2×1-reconstructed clean Si(001) surface at −1.5% biaxial in-plane strain, reaction Pb (adatom) + Si (top layer) → Pb (top layer) + Si (adatom) (an adatom's exchange into the top layer), 2.29 nm² surface cell; r2SCAN+rVV10 (remark: a structure isn't fully relaxed); ZPE contribution to the activation energy -0.02 eV
hydroxyl-terminated α-Al2O3(0001), 15.3 bridging OH per nm², reaction O-H* + O-BCl2* → (O)2BCl* + HCl (later ligand exchange; following O-H* + BCl3 → O-BCl2* + HCl; the grafted B is bonded to one O of the surface), 1.37 nm² surface cell; r2SCAN+rVV10; ZPE contribution to the activation energy -0.04 eV; ΔE_ZPE of the reaction, with the products at infinite separation -0.15 eV
a-SiO2 surface, OH coverage 4.1 nm⁻², etch step (*O)SiF3 + HF(g) + H2O(g) → *OH + H2O(g) + SiF4(g) (HF breaking the last Si-O back bond, with H2O as the proton's relay; once the site has reacted with 2 HF), four-coordinate silicon site, initial bond distances 1.56, 1.57 and 1.57 Å to fluorine and 1.60 Å to oxygen, 1.45 nm² cell; r2SCAN+rVV10 (remark: one patch of a glass that a learned potential made; one site of one small amorphous model; the saddle covers only a later part of the step; the saddle covers only part of the step; the surface is metastable, as it has a lower form); ΔE_ZPE for the barrier measured from the adsorbed state 0.00 eV; zero-point energy correction to the transition-state energy, relative to the separated reactants 0.18 eV
Pt(111) + 0.9 O nm⁻² (terrace), etch step *Pt + *O → PtO(g) (the Pt is an adatom, and takes O from the terrace), 1.07 nm² surface cell; r2SCAN+rVV10 (remark: its electronic state is in doubt); zero-point-energy contribution to the activation barrier -0.03 eV
otherwise H-terminated Si(001)-2×1 with +1.5% in-plane strain, reaction Cl* + H* → HCl(g) (recombinative desorption) with one atom from each of two neighbouring top atoms that aren't dimerised (SiH-Cl and SiH-H), 2.44 nm² surface cell; r2SCAN+rVV10; ZPE contribution to the activation energy -0.09 eV; ΔE_ZPE of the reaction, with the products at infinite separation -0.07 eV
H-covered Si(001)-(2×1) whose reaction site has one Ge atom directly underneath, reaction PH3(g) + H* → PH2* + H2(g) (exchange with a surface group; the two bonds swap partners) at a surface Si atom, 2.36 nm² surface cell; r2SCAN+rVV10; ZPE(TS) − ZPE(adsorbed state) -0.09 eV; zero-point energy correction to the transition-state energy relative to the separated reactants -0.05 eV; ΔZPE_ads before reaction 0.05 eV; ZPE(separated products) − ZPE(separated reactants) -0.10 eV
otherwise clean Ge(001)-2×1, strained by −1.5% in its plane, reaction BH2* → BH* + H* (decomposition of an adsorbed fragment; the group's H moves to a surface Ge atom that is three or more bonds from its site, and its B atom bonds to a surface Ge atom that is two bonds from its site) at the two atoms of one dimer (Ge-BH2 and Ge-H), 2.48 nm² cell; r2SCAN+rVV10 (remark: the surface rearranged as it relaxed); ZPE contribution to the activation energy -0.13 eV
clean Si(001)-(2×1) surface with Ge as the topmost atomic layer, reaction Bi (adatom) + Ge (top layer) → Bi (top layer) + Ge (adatom) (an adatom's exchange into the top layer), 2.36 nm² surface cell; r2SCAN+rVV10; ZPE contribution to the activation energy -0.02 eV; zero-point correction to ΔE_rxn 0.00 eV
β-Si3N4(0001) slab capped with 6.0 OH/nm² and 6.0 NH/nm², etch step (*N)SiF3 + HCl(g) → *NH + SiClF3(g) (HCl breaking the last Si-N back bond; once the site has reacted with 2 HF), 1.50 nm² surface cell; r2SCAN+rVV10 (remark: the reference surface relaxed to a lower form; the surface is metastable, as it has a lower form); zero-point vibrational energy (ZPVE) correction to the barrier height from the adsorbed state -0.05 eV; ZPE correction to the transition-state energy relative to the separated reactants 0.00 eV; ZPE correction to E_ads (before reaction) 0.05 eV; ΔE_ZPE (separated reactants → separated products) 0.11 eV
otherwise H-covered Si0.75Ge0.25(001)-2×1, strained to the lattice of Si (−1.0%), reaction SiHCl3(g) → SiHCl2* + Cl* (dissociative adsorption; SiHCl2 goes to the Ge atom and Cl to the Si atom) at the two atoms of one dimer (bare Si and bare Ge), 2.36 nm² cell; r2SCAN+rVV10 (remark: one random arrangement of the alloy); ZPE(TS) − ZPE(adsorbed state) -0.01 eV; zero-point energy correction to the transition-state energy relative to the separated reactants 0.00 eV; ΔZPE_ads before reaction 0.01 eV; ZPE(product) − ZPE(separated reactants) 0.02 eV